DFT results

## amorphous organosilicate dielectric (SiCOH) averaging 0.67 methyl groups per silicon atom (simulated as Si27C18O45H54), one Xe atom, site of lowest insertion energy in one supercell, nearest atom of the unperturbed glass 2.93 Å from its center, tightest contact Xe–H 3.07 Å
rev-vdW-DF2 on r²SCAN+rVV10 geometries results
remark: not checked against measurements; the glass is a bond-switching model
gas insertion energy E_ins (w.r.t. the free gas, negative for binding): -0.20 eV

## Al2O3-covered, cation-terminated In0.5Ga0.5As(001), O atom (bonded to 3 Al at 1.77 to 2.12 Å; 2.8 Å from the defect's centre; 2.7 Å into the amorphous Al2O3 from the interface) at an O vacancy (charge 0; 3.3 Å into the amorphous Al2O3 from the interface) in a stack
PBEsol ΔSCF on HSE06 geometries results
remark: atoms' shifts narrowly missed their lab check; one small model of the interface; the alloy is an ordered stand-in
O 1s XPS peak shift toward higher binding energy from the average position inside the amorphous Al2O3 before the defect is introduced: -0.88 eV
initial-state component of the O 1s binding-energy shift, referenced to the average peak position inside the pristine a-Al2O3: -0.22 eV
screening contribution to the O 1s binding-energy shift with respect to the average inside the a-Al2O3 without the defect: -0.66 eV

## zinc-blende InP in F-43m, Mo on In's site, charge +1, 2 unpaired electrons, no free-carrier scattering, 1e20 defects/cm³
PBEsol (partly with r²SCAN force constants) + T-matrix and Boltzmann transport results
remark: the same calculation in r2SCAN missed its lab check on dopants that give free carriers; the defect's scattering is probably a little low; leaves out scattering by the defect's spin or reorientation
average phonon-defect scattering rate at 0.5 THz due to force-constant changes only: 0.018 ns⁻¹
average phonon-defect scattering rate at 1 THz due to force-constant changes only: 0.85 ns⁻¹
average phonon-defect scattering rate at 1.5 THz due to force-constant changes only: 15 ns⁻¹
average phonon-defect scattering rate at 2 THz due to force-constant changes only: 47 ns⁻¹
average phonon-defect scattering rate at 3 THz due to force-constant changes only: 4.2 ns⁻¹

## two-atom system of uncharged Rb and I in free space, lowest state found, φ defined by V(r) = (Z_1Z_2e²/4πε_0r)φ(r)
scalar-relativistic r²SCAN results
remark: not checked against measurements
screening function φ(0.3 Å): 0.121
screening function φ(0.35 Å): 0.0968
screening function φ(0.4 Å): 0.0763
screening function φ(0.45 Å): 0.0611
screening function φ(0.5 Å): 0.0500
screening function φ(0.6 Å): 0.0350

## niobium trialuminide in I4/mmm, (213)-oriented surface, outer planes as cut: Al/Nb/Al/Al at depths of 0.0/0.4/0.7/1.1 Å, axes: 3.8 × 3.8 × 8.6 Å
RPBE//rev-vdW-DF2 results
remark: not checked against measurements
vacuum work function: 4.10 eV

## InGaZnO4 in the amorphous state, Zn atom (bonded to 3 O and 1 H; to 4 O without the defect; 1.85 Å from the defect) at an O vacancy holding one H (charge +1; as H on metal; the missing O was bonded to 2 Ga and 1 Zn; nearest metals Ga at 1.8 Å, Zn at 2.0 Å, Ga at 2.8 Å, Zn at 3.2 Å and In at 3.3 Å)
HSE06 on r²SCAN geometries results
remark: such values missed their lab check; a learned potential made the glass
⁶⁷Zn quadrupolar coupling constant C_Q: -32.2 MHz

## two-atom system of uncharged Sn and Hf in free space, for the lowest state found, signed by the polarity of the hafnium end
scalar-relativistic r²SCAN results
net electric dipole at a pair distance of 0.4 Å: 2.45 D
net electric dipole at a pair distance of 0.45 Å: 1.72 D
net electric dipole at a pair distance of 0.5 Å: 3.76 D
net electric dipole at a pair distance of 0.6 Å: 5.55 D
net electric dipole at a pair distance of 0.7 Å: 4.13 D
net electric dipole at a pair distance of 0.8 Å: 4.73 D

## diamond cubic silicon in Fd-3m, Ta interstitial, total magnetization (μB): 2 for q = +1, 1 for q = 0
r2SCAN meta-GGA results
remark: the spin is unsure; from an extrapolated curve; such barriers missed their lab check, and real ones can be far lower
electron capture barrier Eb (classical, CCD, initial charge state q = +1): 0.53 eV
classical h⁺ capture barrier (CCD curve crossing, q_initial = 0): 0.33 eV

## amorphous In-Ga-Zn-O (In:Ga:Zn = 1:1:2), In atom (neighbours O at 2.06, 2.07, 2.10, 2.30 and 2.34 Å; nearest metal Ga at 3.08 Å; 5.64 Å from the defect) at an O vacancy (charge +1; the missing O was bonded to 1 In and 2 Zn; nearest metals Zn at 2.0 Å, Zn at 2.3 Å, In at 2.3 Å, Ga at 3.3 Å and Ga at 3.5 Å)
HSE06 on r²SCAN geometries results
remark: not checked against measurements; a learned potential made the glass; it may ionize in a larger cell; this method's Ga and In couplings were 30 to 70% too small in two measured radicals; the isotropic part lacks core polarization; this form is never the stable one in HSE06
isotropic part of the ¹¹⁵In hyperfine tensor: 111 MHz
smallest-magnitude principal value of the ¹¹⁵In hyperfine tensor: 110 MHz
second-strongest principal hyperfine coupling to the indium-115 nucleus: 111 MHz
principal hyperfine parameter Aii of ¹¹⁵In (largest in magnitude): 111 MHz

## amorphous In-Ga-Zn-O (In:Ga:Zn = 1:3:6), hydroxyl's O at interstitial H (charge +1)
LAK ΔSCF on r²SCAN geometries results
remark: a learned potential made the glass; some sites aren't minima in HSE06; some sites include a lasting rearrangement of the glass
1σ scatter in ΔEB(O 1s) over 15 sites: 0.42 eV

## α-cristobalite SiO2(101) surface with 4.9 single silanol groups per nm², band of the bend of CH bonded to two C and Ru (mixed with the skeletal bend at CH bonded to two C and Ru; the 5th highest in wavenumber of 5 such; 6 modes per cell) at the reacting site after the step O-H* + Ru(EtCp)(dmpd) → O-Ru(EtCp)* + Hdmpd (dmpd = 2,4-dimethylpentadienyl), 1.6 nm² supercell
DFT (PBEsol) results
remark: such values missed their lab check in r2SCAN+rVV10; the product may have lower forms
intensity-weighted centroid of the harmonic frequencies: 820 cm-1

## H/Ge(111), reaction SiH2(g) + H* → SiH3* (insertion in a surface bond) at a surface Ge atom, surface cell area 1.25 nm²
ωB97M-V//r²SCAN+rVV10 results
remark: not checked against measurements; a structure isn't fully relaxed
energy change on going from the separated reactants to the product: -2.83 eV

## Si dangling bond (backed by two O and one Ge) with added Cl near the interface of SiO2 on Ge(001), 1.1 angstroms inside the SiO2 (amorphous) from interface 2
r2SCAN meta-GGA results
remark: one site in one model; the site was built around H, so may be tight; a lower structure may be missing; not checked against measurements
binding energy relative to an isolated Cl atom with the Fermi level at the Ge valence band maximum (positive = bound): 3.44 eV
binding energy referenced to a single Cl atom in vacuum (Fermi level midway between the Ge VBM and CBM, positive for exothermic binding): 3.57 eV
E_bind (isolated Cl atom reference, EF = E_CBM(Ge), > 0 if bound): 3.70 eV

## gaseous AlH3(NCMe), name: (acetonitrile)trihydridoaluminium
PBE0-D3(BJ)//ωB97X-D3(BJ) results
remark: not checked against measurements
vertical IE: 9.42 eV
adiabatic ionization energy: 8.32 eV
electron affinity (adiabatic): 0.60 eV
vertical detachment energy of the anion: 2.06 eV

## amorphous In-Ga-Zn-O (In:Ga:Zn = 1:4:1), O atom (bonded to 1 In and 2 Ga; 3.50 Å from the defect) at interstitial H (charge +1; as a hydroxyl; nearest metals Ga at 2.5 Å, Ga at 2.5 Å, Ga at 2.7 Å, Ga at 2.7 Å and Ga at 2.8 Å)
r2SCAN meta-GGA results
remark: such values missed their lab check; a learned potential made the glass
NQCC C_Q for ¹⁷O: 4.85 MHz
asymmetry ηQ of the quadrupole coupling tensor: 0.56

## [Ga(H2O)6]³⁺ + C2H3N3 ⇌ [Ga(C2H3N3)(H2O)5]³⁺ + H2O in water, ligand, in any protonation state: 1,2,3-triazole
LC-ωPBE-D3(BJ)/SMD//B3LYP-D4 with no outer waters results
remark: the same calculation in ωB97M-V/SMD missed its lab check; the method's mean absolute error on like measurements is 8.8 log units
lg K for complex formation at 25 °C: 2.5

## TiNCl2(a) → TiCl2(a) + N(a) step on the TiN(100) slab with a terminating layer of N and Ti atoms
RPBE//rev-vdW-DF2 results
Ea from the adsorbed reactant: 2.96 eV

## the gas-phase abstraction CrO2Cl2 + H → CrO2Cl + HCl
r²SCAN-D4//ωB97X-D3(BJ) results
remark: the same calculation in ωB97M-V missed its lab check on transition metals' reaction enthalpies
enthalpy change of the reaction at 298 K: -98.3 kJ/mol

## B1-phase AlN with Zn occupying 33.3% and Ta occupying 16.7% of cation sites, σ = 0, single SQS configuration, Al24Zn16Ta8N48
HSE06 on r²SCAN+rVV10 geometries results
remark: the same calculation in r2SCAN+rVV10 missed its lab check
ΔE relative to wurtzite: 273.0 meV per formula unit

## gaseous ReOF⁻, doublet, anion of: fluorooxorhenium
ωB97X-D3(BJ) results
Re–O distance: 1.696 Å
Re–F distance: 1.915 Å
∠F–Re–O: 180 °

## gas-phase ligand-exchange reaction MoOF4 + Si2H6 → MoH(O)F3 + SiH3SiH2F
transition-state theory with Eckart tunneling on ωB97M-V//ωB97X-D3(BJ) (ωB97X-V for some structures) results
remark: not checked against measurements
log10 of the bimolecular rate constant in cm³/(molecule·s) at 100 °C (high-pressure limit): -25.2
log10 of the bimolecular rate constant in cm³/(molecule·s) at 200 °C (high-pressure limit): -22.8
log10 of the bimolecular rate constant in cm³/(molecule·s) at 300 °C (high-pressure limit): -21.2
log10 of the bimolecular rate constant in cm³/(molecule·s) at 400 °C (high-pressure limit): -20.1

## dissociation of AlCl2(OH)⁻ into AlCl(OH) and Cl⁻ in the gas phase
ωB97M-V//ωB97X-D3(BJ) results
remark: not checked against measurements
E_diss at 0 K: 2.30 eV

## one Ta atom on free-standing monolayer 1T-ZrS2 with two S vacancies, one in each face and as close as they can be
HSE06+rVV10 on r²SCAN+rVV10 geometries results
remark: not checked against measurements; the empty opening is metastable; a trap on the path costs more to leave
penetration barrier through the sheet from the landing site: 1.23 eV

## rutile TiO2 with 1 B for Ti and 1 interstitial H in 8 formula units, lowest arrangement found, stress-free, space group P1
r²SCAN+rVV10 results
remark: not checked against measurements
relative contribution of O orbitals to the VB edge: 0.96
normalised weight w_Ti at the conduction band edge: 0.95

## formation of [Cu(CH4N2O)(H2O)2]⁺ from [Cu(H2O)4]⁺ and CH4N2O in water with loss of 2 H2O, ligand, in any protonation state: urea
PBE0-D3(BJ)/SMD//B3LYP-D4 with no outer waters results
remark: the same calculation in ωB97M-V/SMD missed its lab check; the method's mean absolute error on like measurements is 8.8 log units
lg K for complex formation at 25 °C: 1.9

## Ta2O5 in the amorphous state, one N2 molecule, at the migration bottleneck of one glass model, inside a ring with 5 Ta and 5 O members, centred 1.58 Å from the nearest atom before gas insertion, tightest contact 2.21 Å from guest N to host O
PBE0-D3(BJ) on r²SCAN+rVV10 geometries results
remark: not checked against measurements; a learned potential made the glass; bonds of the glass change
permeation energy barrier ΔE_perm (top of the easiest pathway through the glass, with the free gas as zero): 4.00 eV
ETS − E_min for diffusion (TS: highest point of the easiest path through the glass, min: lowest-energy site): 3.32 eV

## CuCl2(001), reaction Cu(OCH3)2* → Cu vacancy + Cu(OCH3)2(g) at a top Cu atom (originally bonded to 4 Cl), surface unit cell of 1.67 nm²
HSE06-D3(BJ)//r²SCAN+rVV10 results
remark: not checked against measurements; a lower magnetic state may exist; a state may be metastable; its electronic state is in doubt
desorption energy of the etching product: 4.22 eV

## the (012) twin boundary in monoclinic HfO2
DFT (PBEsol) results
remark: from thin grains and few k-points, so it can be tenths of an eV off; a lower structure may exist; may depend on the cell's size; the boundary is a wide layer
theoretical Eg: 4.08 eV

## surface reaction CH3C(CH2)CH3_ads → CH3C(CH2)CH2_ads + H_ads on Al3Sc(111), Al/Sc termination
optB88-vdW//rev-vdW-DF2 results
remark: not checked against measurements
surface reaction energy ΔE, each adsorbate in its own cell: -0.15 eV

## Cr adatom on a freestanding 2H-MoTe2 monolayer
dielectric-dependent range-separated hybrid r²SCAN results
maximum stable defect charge q_max: 1 e
q_min (stable charge states): 0.00 e

## an isolated pair of neutral Fe and Y atoms, lowest electronic state found, relative to the separate atoms
scalar-relativistic Hartree-Fock results
remark: not checked against measurements
pair potential V(r) at r = 0.25 Å: 10366.3 eV
pair potential V(r) at r = 0.3 Å: 6851.9 eV
pair potential V(r) at r = 0.35 Å: 4542.9 eV
pair potential V(r) at r = 0.4 Å: 3147.5 eV
pair potential V(r) at r = 0.45 Å: 2265.4 eV
pair potential V(r) at r = 0.5 Å: 1657.6 eV

## polar orthorhombic (Pca21) HfO2 with Ce on 25% of the cation sites, stress-free, one quasi-random Hf24Ce8O64 cell, lowest unconstrained path found for polarization reversal in 32 formula units
HSE06 on r²SCAN+rVV10 geometries results
theoretical band gap (at the transition state): 3.80 eV